DFT results

CaY2O4 (Cmcm), Bi replacing Y, sublattice concentration 1/8
functional: r²SCAN
computed maximum gap around the Fermi energy: 2.919 eV
computed occupied-unoccupied gap: 2.919 eV

MgLa2SiO6 (I4/m)
functional: r²SCAN
formation energy from the elements: -3.50 eV per atom

BaSrSi (Pnma)
functional: PET-OMat-S+D3(BJ) (machine-learned potential)
bulk modulus: 29 GPa

Ba2Mg17 (R-3m)
functional: GGA-PBEsol
density of states N(E) averaged over approximately EF ± 0.4 eV: 0.521 states/eV per atom

Y2Zn4GaAl3 (P-4m2), Sn replacing Ga, sublattice concentration 1/4
functional: GGA-PBEsol
density of states N(E) averaged over approximately EF ± 0.4 eV: 0.231 states/eV per atom

Ni2B (I4/mcm)
functional: PBEsol+DMFT
largest local d moment surviving at long times in the paramagnet: 0.079 μB
instantaneous d-shell moment (maximum over sites): 1.040 μB
ratio of the quasiparticle effective mass to the band mass: 1.359

MgHfAs2 (R-3m), (11-20) surface plane, 9.5 Å thin film
functional: DFT-LDA
density of states N(E) averaged over approximately EF ± 0.2 eV: 0.321 states/eV per atom

ZrTi3V2Si6 (Pm), neutral Si vacancy defect (next to 4 Si and 8 Ti), periodic cell with 24 atoms
functional: r²SCAN+SOC
density of states N(E) averaged over approximately EF ± 0.4 eV: 0.660 states/eV per atom

TiWPt2Si4 (P4/mmm)
functional: r²SCAN-L
density of states N(E) averaged over approximately EF ± 0.4 eV: 0.480 states/eV per atom

RuAl2 (Fddd), (001) surface, 4.4 Å film
functional: HSE
electron work function: 4.44 eV

wurtz-kesterite Li2ZnSnSe4, Ag replacing Li (site 1 of 2), sublattice concentration 1/8
functional: PET-OMat-S (machine-learned potential)
ΔE_sub: 1.82 eV

CuZnBi (Cmcm), ultrathin sheet, thickness 1 layer
functional: vdW-DF2
formation energy from the elements: 0.09 eV per atom

RbLiZnTe2 (I-4m2)
functional: rSCAN
computed band gap: 1.97 eV

VGa3 (I4/mmm), (100) surface plane, 5.5 Å thin film
functional: GGA-PBEsol
density of states N(E) averaged over approximately EF ± 0.2 eV: 0.678 states/eV per atom
largest atomic spin magnetic moment: 0.787 μB

CaAuAl (Pnma), neutral antisite Al on the Ca sublattice, periodic cell with 24 atoms
functional: HLE17
density of states N(E) averaged over approximately EF ± 0.4 eV: 0.446 states/eV per atom

AgCdInS3 (Cm), (010) surface plane, 4.1 Å thin film
functional: r²SCAN+D3(BJ)+SOC
remark: doubtful: it includes the strain energy of another functional's geometry
specific surface energy: 0.47 J m⁻²

palladinite (PdO)
functional: r²SCAN
cell length a: 3.054 Å
unit cell dimension c: 5.367 Å
experiment: a = 3.035, c = 5.325 Å (tetragonal)

Ti5V3Al2N6 (P3m1), Hf replacing Ti (site 3 of 5), with 20% hafnium
functional: vdW-DF
density of states N(E) averaged over approximately EF ± 0.4 eV: 0.528 states/eV per atom

NdRhSi3 (I4mm), Ge replacing Si (4-fold site), with 16.7% germanium
functional: LDA+U+SOC
density of states N(E) averaged over approximately EF ± 0.4 eV: 0.319 states/eV per atom
M_tot per cell: 5.954 μB
largest atomic spin magnetic moment: 2.819 μB
maximum on-site orbital magnetic moment (absolute value): 3.138 μB

Ba2NiTe4O10Cl2 (P-1)
functional: HSE
computed maximum gap around the Fermi energy: 4.439 eV
computed occupied-unoccupied gap: 4.439 eV
largest atomic spin magnetic moment: 1.721 μB

IrCu2Al3 (P4/mmm), neutral N interstitial, 24-atom cell
functional: HSEsol
density of states N(E) averaged over approximately EF ± 0.4 eV: 0.214 states/eV per atom

Ga3TeSeS (Cm)
functional: r²SCAN+D3(BJ)
formation energy from the elements: -0.61 eV per atom

YZrGe (I4/mmm)
functional: MACE-MPA-0 (machine-learned potential)
formation energy from the elements: -0.73 eV per atom

Bi3Sb3Te8 (C2/m)
functional: MVS
density of states N(E) averaged over approximately EF ± 0.4 eV: 0.361 states/eV per atom

Cd3Se2Te (Imm2), (010) surface plane, 6.6 Å thin film
functional: bond-order (force field)
specific surface energy: 0.71 J m⁻²

Y4CoPd (C2/c), (001) surface plane, 10.2 Å thin film
functional: SevenNet-l3i5 (machine-learned potential)
specific surface energy: 0.69 J m⁻²

HgZn2S3 (Fdd2), (010) surface plane, 11.7 Å thin film
functional: GGA-PBEsol
electron affinity: 4.39 eV

Ta4FeCo (I422), neutral Co vacancy defect, vs. pure elements, 24 atoms/cell
functional: GGA-PBEsol
defect formation energy: 2.83 eV

La3P2 (R-3m), neutral La vacancy (3-fold site), 35-atom cell, P-rich
functional: r²SCAN+SOC
remark: doubtful: it includes the strain energy of another functional's geometry
defect formation energy: 0.43 eV

Nb2GaC MAX phase (P63/mmc), Sn substituting for Ga, 1 in 8
functional: DFT-LDA
density of states N(E) averaged over approximately EF ± 0.4 eV: 0.427 states/eV per atom

CaAg2GeSi (I4mm)
functional: GGA-PBEsol
formation energy from the elements: -0.35 eV per atom

WMo9 (P4/mmm), (101) surface plane, 9.2 Å thin film
functional: HSE
electron work function: 3.72 eV